Calculated properties

orthorhombic K$_{4}$Na$_{2}$Li$_{2}$Te$_{3}$Se (space group Fmm2, orthorhombic) / r2SCAN meta-GGA / static dielectric constant ε$_{0}$ 9.5
hexagonal CsNaS (space group P$\bar{6}$m2, hexagonal) / DFT (PBEsol) / static dielectric constant ε$_{0}$ 12.4
tetragonal NaZnBN$_{2}$ (space group I$\bar{4}$m2, tetragonal) / r2SCAN meta-GGA / static dielectric constant ε$_{0}$ 10.3
orthorhombic BiPO$_{4}$ (space group Cmcm, orthorhombic), under 8 GPa pressure / r2SCAN meta-GGA (remark: doubtful: two programs disagree under PBEsol) / static dielectric constant ε$_{0}$ 28.5